NH-terminated TiN(111) (a full NH monolayer on the sites of the next N layer), MoO2Cl2 adsorbed, lateral cell area 0.93 nm², under 10 Pa of gas
functional: transition-state theory on r2SCAN+rVV10
remark: not checked against measurements; crowded by its periodic images; the adsorbed molecule is an ion
log10 of the equilibrium fractional coverage by the intact molecule, ignoring reactions (250 °C): -1.8